Simulation summary

compound, case, functional, remark, XPS chemical shift of Ni 2p3/2 from the substrate component [eV]
"clean (010) face of orthorhombic NiSi (Pnma, shortest axis b)", "surface Ni atom (bonded to H and 5 Si, and to Si of the adsorbate; 0.2 Å above the adsorbate-free surface's top heavy atom) beside intact adsorbed SiH2(NMe2)2, surface concentration Γ = 0.89 nm⁻²", RPBE ΔSCF on r2SCAN+rVV10 geometries, "its lab check passed, but had no case like this; the thin slab distorts; the surface is metastable, as it has a lower form", -0.48